Simulation summary

Within DFT-r2SCAN, GaRh2Sr2 (space group C2/c, No. 15) is found to have a mean imaginary part of the interband dielectric function from 800 to 2500 nm of 26.
Al2Ir2Y (space group I4/mmm, No. 139) was studied in DFT-r2SCAN, where its ρλ product along the least favorable axis equals 13.5 ×10⁻¹⁶ Ω m².
SnFeMn2N (space group P4/mmm, No. 123) was studied in DFT-r2SCAN, where its electronic density of states N(EF) with SO coupling equals 0.35 per eV per atom.
Within r²SCAN+rVV10 shifted to the HSE06 gap, Cs2SrPbCl6 (space group Fm-3m) is found to have a refractive index extrapolated to infinite wavelength of 1.72, an electronic dielectric constant of 2.94, a refractive index at 589 nm of 1.75, an Abbe number (νd) of 31, a photon energy hν at the 1 per micron onset of direct absorption of 5.28 eV and a calculated absorption onset energy minus bandgap of 0.01 eV.
Within DFT-r2SCAN, Ba2Gd2Si4O13 (space group C2/c) is found to have a separation of the two highest valence bands in the VBM spin channel of 0.00 eV.
AlLaBaO4 (space group P21/m, No. 11) was studied in DFT-r2SCAN, where its energy above the ground-state hull equals 96 meV per atom, its atomization energy per atom equals 6.31 eV/atom and its ρ_calc equals 5.24 g/cm^3.
BaIr4In2Ge4 (space group I-42m) was studied in DFT-r2SCAN, where its r2SCAN Eg w/o SOC equals 0.34 eV.
Within DFT-r2SCAN, GaCdDy (space group P-62m, No. 189) is found to have a bare plasma frequency ωpl of 1.75 eV, a root-mean-square Fermi velocity of 4.63 ×10⁵ m/s, a ρλ of 79.1 ×10⁻¹⁶ Ω m², a lowest plasma frequency ωp of 1.24 eV, a largest principal plasma frequency of 2.46 eV and a ρλ along the most favorable axis of 41.4 ×10⁻¹⁶ Ω m².